BiSnSbO6 [P-31c], Sn on Sb's site by r²SCAN with HSE06 band edges => acceptor ionization energy (−/0) 0.02 eV
La2AlSi [Amm2] by DFT (r2SCAN) => average La Bader charge 1.20 e, average Al Bader charge -0.23 e, average Si Bader charge -2.16 e